Simulation summary

When a (111)-oriented surface of TiGeSi (space group Cmcm) is calculated with r2SCAN meta-GGA, the electron work function is 4.35 eV. We ran r2SCAN meta-GGA on a (100)-oriented surface of SrPd2Bi2 (space group P4/nmm) and found that its electron work function is 3.91 eV. When a (110)-oriented surface of ZrIr (space group P21/m) is calculated with r2SCAN meta-GGA, the electron work function is 4.20 eV. When a (112)-oriented surface of BaPtIn2 (space group Cmcm) is calculated with r2SCAN meta-GGA, the electron work function is 3.24 eV. We ran r2SCAN meta-GGA on a (112)-oriented surface of NbZnGaAl (space group I-4m2) and found that its electron work function is 4.10 eV. We ran r2SCAN meta-GGA on a (112)-oriented surface of CoNiSi4 (space group P4/mmm) (spin polarization neglected) and found that its electron work function is 5.04 eV. When the (0001) surface of Pt6Cu2Zn (space group P-31m) is calculated with r2SCAN meta-GGA, the electron work function is 5.52 eV. When a (111)-oriented surface of ordered V3Ge0.5Si0.5 (space group Pm-3) is calculated with r2SCAN meta-GGA, the electron work function is 3.96 eV. When a (20-1)-oriented surface of Nb3Si5As (space group C2) is calculated with r2SCAN+rVV10, the electron work function is 4.45 eV. We ran r2SCAN+rVV10 on a (0001)-oriented surface of NaPt3In5Ga (space group P-3m1) and found that its electron work function is 2.52 eV. When a (110)-oriented surface of nickel digermanide (space group Pnnm) (spin polarization neglected) is calculated with r2SCAN meta-GGA, the electron work function is 4.56 eV. When a (001)-oriented surface of Pd2Hg2Al (space group I4/mmm) is calculated with r2SCAN meta-GGA, the electron work function is 4.37 eV. We ran r2SCAN meta-GGA on a (021)-oriented surface of HfGeSi (space group Cmcm) and found that its electron work function is 4.76 eV. When the (111) surface of A15 Nb3Ge (space group Pm-3n) is calculated with r2SCAN+rVV10, the electron work function is 3.86 eV. When a (110)-oriented surface of antiperovskite Ba3SnO is calculated with r2SCAN+rVV10, the electron work function is 1.70 eV. When the (201) surface of PtHg (space group P4/mmm) is calculated with r2SCAN meta-GGA, the electron work function is 4.69 eV. We ran DFT (PBEsol) on a (10-10)-oriented surface of Sc3Ni7B2 (space group P63/mmc) (spin polarization neglected) and found that its electron work function is 4.05 eV. When a (0001)-oriented surface of Sn3Te4 (space group R-3m) is calculated with r2SCAN+rVV10, the electron work function is 4.98 eV. When a (010)-oriented surface of BaLa4Au4 (space group Immm) is calculated with r2SCAN meta-GGA, the electron work function is 2.11 eV. When the (100) surface of RhBi2 (space group P21/c) is calculated with r2SCAN meta-GGA, the electron work function is 4.41 eV. When the (100) surface of Na3PtAg2Sn3 (space group Pnma) is calculated with r2SCAN meta-GGA, the electron work function is 3.02 eV. We ran DFT-LDA on a (101)-oriented surface of scandium digermanide (space group Cmcm) and found that its electron work function is 4.16 eV. When the (112) surface of Sr2CrWO6 (space group I4/m) is calculated with r2SCAN meta-GGA, the electron work function is 4.34 eV. When the (11-26) surface of LaMg2Ni9 (space group R-3m) is calculated with r2SCAN meta-GGA, the electron work function is 3.82 eV.